Calculated properties

r2SCAN+rVV10 with HSE06 band edges predicts that R-3m RbSmO2(0001) on I-42d CuGaS2(101), fit 2 (remark: 4f levels left out) has a valence band step from CuGaS2 to RbSmO2 of 1.25 eV and a conduction band step from CuGaS2 to RbSmO2 of 3.95 eV.